Simulation summary

At the transition-state theory on optB88-vdW//r²SCAN+rVV10 level, aniline adsorbed on 4H-SiC(0001), with one H on each top Si atom (0.98 nm² cell, gas at 10 Pa) (remark: not checked against measurements; on the hexagonally stacked one of this polytype's two terraces) shows a log₁₀ of the equilibrium fractional surface coverage of the undissociated molecule at 250 °C, reactions excluded of -7.5.
According to transition-state theory on HSE06-D3(BJ)//r²SCAN+rVV10, (1,3-cyclohexadiene)(p-cymene)ruthenium adsorbed on a full inhibitor layer of (dimethylamino)trimethylsilane (bound by SiMe3(NMe2) + H* → SiC3H9* + C2H7N; 2.8 per nm²) on amorphous SiO2 with 4.1 OH per nm² (1.45 nm² cell, gas at 10 Pa) (remark: not checked against measurements; one patch of a glass that a learned potential made; the slab has a lower form; with estimated vibrations) has a log₁₀ of the equilibrium fractional surface coverage of the undissociated molecule at 250 °C, reactions excluded of -8.9.
According to transition-state theory on optB88-vdW//r²SCAN+rVV10, 1,3-diisopropylimidazol-2-ylidene adsorbed on bare molybdenum(110) (1.12 nm² surface unit cell, gas-phase pressure of 10 Pa) (remark: not checked against measurements) has a log₁₀ of the equilibrium fractional surface coverage of the undissociated molecule at 250 °C, reactions excluded of 0.0.
According to transition-state theory on r²SCAN+rVV10, tetrakis(dimethylamido)hafnium adsorbed on a full inhibitor layer of iodoethane (bound by EtI → C2H4* + I* + ½ H2; 2.7 per nm²), less one molecule per cell, on bare tungsten(110) (1.48 nm² surface unit cell, gas-phase pressure of 10 Pa) (remark: not checked against measurements; the reference layer relaxed to a lower form; with estimated vibrations) has a log₁₀ of the equilibrium fractional surface coverage of the undissociated molecule at 250 °C, reactions excluded of -5.9.
At the transition-state theory on rev-vdW-DF2//r²SCAN+rVV10 level, tricarbonyl(1,3-cyclohexadiene)ruthenium adsorbed on a full inhibitor layer of bis(dimethylamino)dimethylsilane (bound by SiMe2(NMe2)2 → SiC4H12N* + C2H6N*; 1.1 per nm²), less one molecule per cell, on clean (100)-oriented TiN surface (1.78 nm² surface unit cell, gas-phase pressure of 10 Pa) (remark: not checked against measurements; with estimated vibrations) shows a log₁₀ of the equilibrium fractional surface coverage of the undissociated molecule at 250 °C, reactions excluded of -6.9.
According to transition-state theory on rev-vdW-DF2//r²SCAN+rVV10, tetrakis(dimethylamido)hafnium adsorbed on a full inhibitor layer of trichloro(propyl)silane (bound by Si(nPr)Cl3 + H* → SiC3H7Cl2* + HCl; 2.6 per nm²) on amorphous Si3N4 film surface with NH2 and NH site densities of 4.3 and 4.3 nm⁻², respectively (1.16 nm² surface unit cell, gas-phase pressure of 10 Pa) (remark: not checked against measurements; one patch of a glass that a learned potential made; the slab has a lower form; with estimated vibrations) has a log₁₀ of the equilibrium fractional surface coverage of the undissociated molecule at 250 °C, reactions excluded of -9.5.
At the transition-state theory on rev-vdW-DF2//r²SCAN+rVV10 level, HfCl4 adsorbed on a full inhibitor layer of 1-hexyne (bound by BuCCH → C6H9* + ½ H2; 6.3 per nm²) on bare ruthenium(0001) (1.57 nm² surface unit cell, gas-phase pressure of 10 Pa) (remark: not checked against measurements; with estimated vibrations) shows a log₁₀ of the equilibrium fractional surface coverage of the undissociated molecule at 250 °C, reactions excluded of -10.6.
At the transition-state theory on rev-vdW-DF2//r²SCAN+rVV10 level, bis(dimethylamino)dimethylsilane adsorbed on bare platinum(111) (1.07 nm² surface unit cell, gas-phase pressure of 10 Pa) (remark: this method missed its lab check on desorption; its electronic state is in doubt) shows a log₁₀ of the equilibrium fractional surface coverage of the undissociated molecule at 250 °C, reactions excluded of -2.1.
According to transition-state theory on r²SCAN+rVV10, tetrakis(dimethylamido)hafnium adsorbed on a full inhibitor layer of 1,3-dimethylimidazol-2-ylidene (bound by IMe → C5H7N2* + ½ H2; 3.4 per nm²) on bare copper(111) (1.48 nm² surface unit cell, gas-phase pressure of 10 Pa) (remark: not checked against measurements; with estimated vibrations) has a log₁₀ of the equilibrium fractional surface coverage of the undissociated molecule at 250 °C, reactions excluded of -8.7.
At the transition-state theory on HSE06-D3(BJ)//r²SCAN+rVV10 level, bis(ethylcyclopentadienyl)ruthenium adsorbed on a full inhibitor layer of butanethiol (bound by BuSH + OH* → C4H9S* + H2O; 5.6 per nm²) on Cu2O(100) slab with 5.6 bridge-bonded OH per nm² (native Cu oxide model) (1.43 nm² surface unit cell, gas-phase pressure of 10 Pa) (remark: not checked against measurements; crowded by its periodic images; with estimated vibrations) shows a log₁₀ of the equilibrium fractional surface coverage of the undissociated molecule at 250 °C, reactions excluded of -10.0.
At the transition-state theory on r²SCAN+rVV10 level, MoCl5 adsorbed on a full inhibitor layer of trimethoxy(propyl)silane (bound by Si(nPr)(OMe)3 + H* → SiC5H13O2* + CH4O; 2.0 per nm²), less one molecule per cell, on amorphous TiO2 film surface with an areal OH density of 4.1/nm² (1.46 nm² surface unit cell, gas-phase pressure of 10 Pa) (remark: not checked against measurements; one patch of a glass that a learned potential made; with estimated vibrations) shows a log₁₀ of the equilibrium fractional surface coverage of the undissociated molecule at 400 °C, reactions excluded of -2.9.
According to transition-state theory on rev-vdW-DF2//r²SCAN+rVV10, HfCl4 adsorbed on a full inhibitor layer of acetic acid (bound by AcOH → C2H3O2* + H*; 3.2 per nm²) on pristine C54-TiSi2(001) (1.57 nm² surface unit cell, gas-phase pressure of 10 Pa) (remark: not checked against measurements; the slab has a lower form; with estimated vibrations) has a log₁₀ of the equilibrium fractional surface coverage of the undissociated molecule at 250 °C, reactions excluded of -0.5.
At the transition-state theory on r²SCAN+rVV10 level, GeH4 adsorbed on amorphous HfO2 film surface with an areal OH density of 6.7/nm² (1.19 nm² surface unit cell, gas-phase pressure of 10 Pa) (remark: not checked against measurements; one patch of a glass that a learned potential made) shows a log₁₀ of the equilibrium fractional surface coverage of the undissociated molecule at 250 °C, reactions excluded of -6.7.
At the transition-state theory on rev-vdW-DF2//r²SCAN+rVV10 level, MoO2Cl2 adsorbed on a full inhibitor layer of CF3C2H4SH (bound by CF3C2H4SH + OH* → C3H4SF3* + H2O; 2.7 per nm²) on amorphous Al2O3 film surface with an areal OH density of 7.2/nm² (1.11 nm² surface unit cell, gas-phase pressure of 10 Pa) (remark: not checked against measurements; one patch of a glass that a learned potential made; the slab has a lower form; with estimated vibrations) shows a log₁₀ of the equilibrium fractional surface coverage of the undissociated molecule at 400 °C, reactions excluded of -5.3.
According to transition-state theory on ωB97M-V//r²SCAN+rVV10, H2 adsorbed on a full inhibitor layer of acetylacetone (enol) (bound by Hacac + OH* → C5H7O2* + H2O; 3.0 per nm²) on hydroxylated monoclinic ZrO2(-111), with 4.5 bridging OH per nm² (1.33 nm² cell, gas at 10 Pa) (remark: r2SCAN+rVV10 missed its lab check on layers' densities and losses) has a log₁₀ of the equilibrium fractional surface coverage of the undissociated molecule at 250 °C, reactions excluded of -8.5.
At the transition-state theory on HSE06-D3(BJ)//r²SCAN+rVV10 level, HfCl4 adsorbed on a full inhibitor layer of acetic acid (bound by AcOH + OH* → C2H3O2* + H2O; 3.4 per nm²), less one molecule per cell, on W native oxide, modeled as a-WO3 with 4.1 OH/nm² (1.46 nm² surface unit cell, gas-phase pressure of 10 Pa) (remark: not checked against measurements; a structure isn't fully relaxed; one patch of a glass that a learned potential made; with estimated vibrations) shows a log₁₀ of the equilibrium fractional surface coverage of the undissociated molecule at 250 °C, reactions excluded of -0.1.